Simulation summary

Crystal & Symmetry & Case & Method & Result \\
\hline
Co$_3$Cu$_3$Ni & Fmm2, #42 & - & PBEsol & a-axis lattice constant 3.508 Å; unit-cell parameter b 3.509 Å; c lattice constant 24.55 Å; mass density 9.367 g/cc; average nearest-neighbor distance 2.431 Å; mean nearest-neighbour (NN) distance of cobalt for a coordination number of 12 2.462 Å \\
Bi$_2$Pd$_9$Zn & P4/mmm, #123 & - & r2SCAN & a-axis lattice constant 4.039 Å; c lattice constant 11.99 Å \\
CuSc$_3$Si$_2$Zn$_3$ & P31m, #157 & Sn-for-Si substitution ($\mathrm{Sn_{Si}}$), 1 out of 6 & r2SCAN & a-axis lattice constant 6.491 Å; c lattice constant 4.085 Å; mean distance between the dopant and its 9 nearest neighbours 2.811 Å; relative change in volume per atom 2.526 % \\
LaRuIn4 & - & (001) film, about 15 Å thick (on the ordered crystal's own axes) & PBEsol & a-axis lattice constant 4.402 Å; unit-cell parameter b 8.434 Å; average nearest-neighbor distance 2.809 Å; z$_{max}$ − z$_{min}$ of the atomic positions 12.65 Å \\
zincblende cadmium(II) selenide & F$\bar{4}$3m, #216 & Pt-for-Cd substitution ($\mathrm{Pt_{Cd}}$), 1 out of 16 & r2SCAN & a-axis lattice constant 6.105 Å; mean distance between the dopant and its 4 nearest neighbours 2.486 Å; relative change in volume per atom -1.373 % \\
YbAl2 & Fd-3m & Cd substituting for Al, 1 in 16 & r2SCAN & a-axis lattice constant 7.858 Å; mean distance between the dopant and its 6 nearest neighbours 2.810 Å; relative change in volume per atom 1.286 % \\
M'-lutetium orthotantalate & P2/c, #13 & Te-for-Lu substitution ($\mathrm{Te_{Lu}}$), 1 out of 4 & r2SCAN & a-axis lattice constant 5.109 Å; unit-cell parameter b 5.472 Å; c lattice constant 5.265 Å; mean distance between the dopant and its 8 nearest neighbours 2.407 Å; relative change in volume per atom 1.760 % \\
Mg2Zn3SSe4 & Imm2 & Be substituting for Mg (next to 4 Se), 1 in 10 & HSE06 & a-axis lattice constant 4.033 Å; unit-cell parameter b 4.044 Å; c lattice constant 28.56 Å; mean distance between the dopant and its 4 nearest neighbours 2.274 Å; relative change in volume per atom -1.693 % \\